Calculated properties

Crystal; Symmetry; Case; Functional; Remark; Result
SrZn2InGa; I4mm; (100) surface, 8.8 Å film; LDA; -; E_vac − EF 3.20 eV
monoclinic Zr₄I₈Br₃Cl; Cm, monoclinic; -; MACE-MPA-0 (machine-learned potential); doubtful: it includes the strain energy of another functional's geometry; enthalpy of formation -1.31 eV per atom
cubic Ti₆ZnBi; Pm3̄, cubic; neutral zinc antisite on the bismuth site (ZnBi), 32-atom cell, from the pure elements; PET-OMat-S (machine-learned potential); -; formation enthalpy -0.20 eV
monoclinic MgIn₂; Cm, monoclinic; (0 1 0) surface plane, 8.4 Å film; WC; doubtful: it includes the strain energy of another functional's geometry; surface energy 0.63 J/m2
tetragonal VAu₃; P4/nmm, tetragonal; (1 1 0) surface plane, 6.6 Å film; r2SCAN; doubtful; surface energy 1.09 J/m2
rhombohedral Mg₂Cd₂Se₃Te; R3m, rhombohedral; neutral copper in an interstitial position (Cuᵢ), 32-atom cell, from the pure elements; HSE06; doubtful: it includes the strain energy of another functional's geometry; formation enthalpy 1.86 eV
tetragonal TaVMo; P4/nmm, tetragonal; (1 0 0) surface plane, 4.7 Å film; r2SCAN+SOC; -; E_vac − EF 3.70 eV
MgCd3SSe3; Pm; -; SCAN; doubtful: it includes the strain energy of another functional's geometry; enthalpy of formation -0.90 eV per atom